Task: estimate the PBEsol ΔSCF on r²SCAN+rVV10 geometries result for a Cl atom (bonded to Zr; one of 4 alike) of intact adsorbed ZrCl4 on α-quartz SiO2(10-10) with 7.6 vicinal OH/nm² (coverage 0.76 per nm²) (remark: its lab check passed, but had no case like this).
Answer: Cl 2p3/2 binding energy (referenced to the vacuum level of the adsorbate-free surface, calibrated to one measured line) 204.74 eV

Q: What does ωB97M-V//r²SCAN+rVV10 give for the reaction Sn* + N2H4(g) → Sn(N2H4)* at a top Sn atom (originally bonded to 6 F) on (001) SnF4 (1.65 nm² cell) (remark: not checked against measurements)?
A: The reaction energy ΔE for taking up the ligand is -1.62 eV.

Task: estimate the ωB97M-V/SMD//B3LYP-D4 result for the third transition state in the aqueous cleavage of the Ge-Ge bond of Ge(OGeH3)2(GeH3)-GeH3 (a cluster model of germanium under its native oxide) by water (3 further explicit waters, in pure water, associative path; at this point: H transfer).
Answer: IAO atomic charge at the Ge centre 1.32 e and IAO charge on the leaving Ge -0.18 e

Q: What does r²SCAN+rVV10 give for the NiAl(110) surface carrying 26.0 adsorbed oxygen atoms per nm², with no adsorbates beforehand (0.92 nm² cell) (remark: a rebuilt layer, which a real surface needn't reach; this method missed its lab check on level shifts)?
A: The electronic work function is 6.01 eV and the work function change relative to the unmodified surface is 1.14 eV.

Q: What does LAK on r²SCAN geometries give for an In atom (bonded to 5 O; to 6 O without the defect; 2.69 Å from the defect) at interstitial H (charge -1; as H on metal; nearest metals In at 1.7 Å, In at 2.7 Å, In at 2.9 Å, In at 3.3 Å and In at 3.4 Å) in amorphous indium-gallium oxide (2:1 In:Ga) (remark: such values missed their lab check, which had only other elements; a learned potential made the glass; usually not the lowest form at this charge; includes a lasting rearrangement of the glass)?
A: The ¹¹⁵In quadrupolar coupling constant C_Q is -193 MHz.

Q: What does RPBE at r²SCAN's lattice give for the C-Zr pair (C_O–Zr_Al) in alpha-Al2O3 in R-3c (charge +1, C1 symmetry)?
A: The C–O bond length at the defect (80-site supercell, single k-point) is 1.698 Å.

Q: What does LAK on r²SCAN geometries give for an O atom (neighbours Ga at 1.83 Å (which has 4 O), Ga at 1.83 Å (2 O), Zn at 2.00 Å (4 O); 2.89 Å from the defect) at an O vacancy holding one H (charge 0; as H on metal; the missing O was bonded to 1 Ga and 2 Zn; nearest metals Zn at 1.6 Å, Zn at 1.8 Å, Ga at 2.2 Å, Zn at 3.3 Å and Ga at 3.3 Å) in low-density a-InGaZnO4 (ρ = 5.53 g/cm³) (remark: not checked against measurements; a learned potential made the glass; this form is never the stable one in HSE06)?
A: The isotropic component of the ¹⁷O hyperfine tensor is -46.4 MHz, the ¹⁷O hyperfine coupling Axx (smallest-magnitude principal value) is -31.8 MHz, the principal ¹⁷O hyperfine coupling constant of intermediate magnitude is -32.2 MHz and the ¹⁷O hyperfine tensor eigenvalue of greatest magnitude is -75.1 MHz.

Task: estimate the PBEsol on HSE06 geometries result for an O vacancy (charge +2; 0.1 Å into the amorphous Al2O3 from the interface; nearest its centre are O at 1.9 Å, Al at 1.9 Å and O at 2.1 Å) in a stack of bixbyite-In2O3(001)/a-Al2O3 heterostructure (remark: atoms' shifts narrowly missed their lab check; one small model of the interface; includes a wider rearrangement of the stack).
Answer: defect-induced O 1s BE shift in the initial-state approximation (one atom, 3.3 Å from the defect center) 1.26 eV, defect-induced O 1s BE shift in the initial-state approximation (one atom, 3.4 Å from the defect center) 0.26 eV, defect-induced Al 2p BE shift in the initial-state approximation (one atom, 3.5 Å from the defect center) 0.76 eV, defect-induced In 3d BE shift in the initial-state approximation (one atom, 3.6 Å from the defect center) 0.81 eV and defect-induced Al 2p BE shift in the initial-state approximation (one atom, 3.7 Å from the defect center) 0.08 eV